| Formula | Symmetry | Case | Theory | Remark | Result |
|---|---|---|---|---|---|
| wurtzite GaN | P63mc | As on N's site next to a vacancy of N, net spin 0 μB at charge +3 and 1 μB at charge +2, in a metastable form at charge +2 | r2SCAN meta-GGA | one charge is never the lowest (negative U); one charge would lose its carrier to a band; this method missed its lab check | transition level above valence band (+3/+2) -0.05 eV; transition level below conduction band (+3/+2) 2.42 eV |
| wurtzite aluminum nitride | #186 | aluminum-site rhenium, total spin moment of 5 μB in the -1 charge state and 4 μB in the -2 charge state, with a metastable structure in the -2 charge state | HISS | this method missed its lab check | transition level above valence band (-1/-2) 5.79 eV; transition level below conduction band (-1/-2) 0.83 eV |